At the DFT (PBEsol) level, SnSb (100) [Pmna, no. 53] (t_film = 12.0 Å) shows a mean nearest-neighbor separation of 2.976 Å, a distance between the top and bottom atomic planes of the slab of 9.073 Å and a minimum atomic pair distance r_min of 2.943 Å. At the DFT (r2SCAN) level, KNO₃-III (112̄0) (t_film = 5.5 Å) shows a mean nearest-neighbor separation of 1.552 Å, a distance between the top and bottom atomic planes of the slab of 4.302 Å and a minimum atomic pair distance r_min of 1.258 Å. At the DFT (PBEsol) level, GaAlO₃ (101̄1) [R3̄, no. 148] (t_film = 4.0 Å) shows a mean nearest-neighbor separation of 1.833 Å, a distance between the top and bottom atomic planes of the slab of 2.615 Å and a minimum atomic pair distance r_min of 1.819 Å. According to DFT (PBE), Os (112̄0) [P6₃/mmc, no. 194] (t_film = 12.4 Å) has a mean nearest-neighbor separation of 2.638 Å, a distance between the top and bottom atomic planes of the slab of 10.80 Å and a minimum atomic pair distance r_min of 2.590 Å. According to DFT (PBE), AgAl₃ (100) [C2/m, no. 12] (t_film = 9.6 Å) has a mean nearest-neighbor separation of 2.788 Å, a distance between the top and bottom atomic planes of the slab of 7.227 Å and a minimum atomic pair distance r_min of 2.779 Å. According to DFT (r2SCAN), HfO₂ (010) [Pca2₁, no. 29] (t_film = 15.0 Å) has a mean nearest-neighbor separation of 2.051 Å, a distance between the top and bottom atomic planes of the slab of 14.21 Å and a minimum atomic pair distance r_min of 1.957 Å. According to DFT (PBEsol), a (111) film of NiAs2 (about 10 Å thick, with Bi for the outermost As) has a mean nearest-neighbor separation of 2.509 Å, a separation of the outermost nuclei along the surface normal of 9.283 Å and a nearest-neighbour distance from a substitution site to the rest of the slab of 2.746 Å. At the DFT (r2SCAN) level, MnP-type PdGe (010) [Pnma, no. 62] (t_film = 3.6 Å) shows a mean nearest-neighbor separation of 2.510 Å, a distance between the top and bottom atomic planes of the slab of 2.662 Å and a minimum atomic pair distance r_min of 2.510 Å. At the DFT (PBEsol) level, rock-salt ScS (110) [Fm3̄m, no. 225] (t_film = 3.6 Å) shows a mean nearest-neighbor separation of 2.439 Å, a distance between the top and bottom atomic planes of the slab of 2.218 Å and a minimum atomic pair distance r_min of 2.439 Å. At the DFT (PBE) level, Mg₃Zn₂O₅ (110) [I4/mmm, no. 139] (t_film = 4.3 Å) shows a mean nearest-neighbor separation of 2.124 Å, a distance between the top and bottom atomic planes of the slab of 2.265 Å and a minimum atomic pair distance r_min of 2.113 Å. According to DFT (r2SCAN), zinc-blende HgTe (110) (t_film = 11.5 Å) has a mean nearest-neighbor separation of 2.801 Å, a distance between the top and bottom atomic planes of the slab of 9.715 Å and a minimum atomic pair distance r_min of 2.778 Å. At the DFT (PBEsol) level, FeCoB₂ (010) [Pmc2₁, no. 26] (t_film = 3.9 Å) shows a mean nearest-neighbor separation of 1.858 Å, a distance between the top and bottom atomic planes of the slab of 2.779 Å and a minimum atomic pair distance r_min of 1.690 Å. According to DFT (PBE), the (111) surface of L12 Ni3Fe [Pm-3m] (10.2 Å film) has a mean nearest-neighbor separation of 2.469 Å, a distance between the top and bottom atomic planes of the slab of 8.124 Å and a minimum atomic pair distance r_min of 2.440 Å. According to DFT (PBE), the (10-10) surface of AlIn5N6 [P31m] (10.5 Å film) has a mean nearest-neighbor separation of 2.040 Å, a distance between the top and bottom atomic planes of the slab of 9.064 Å and a minimum atomic pair distance r_min of 1.891 Å. At the DFT (PBEsol) level, NbMoN₂ (112̄0) [P6̄m2, no. 187] (t_film = 4.3 Å) shows a mean nearest-neighbor separation of 2.079 Å, a distance between the top and bottom atomic planes of the slab of 2.751 Å and a minimum atomic pair distance r_min of 2.038 Å. According to DFT (PBEsol), NbWGe₂Si₂ (010) [Cm, no. 8] (t_film = 9.8 Å) has a mean nearest-neighbor separation of 2.601 Å, a distance between the top and bottom atomic planes of the slab of 8.303 Å and a minimum atomic pair distance r_min of 2.518 Å.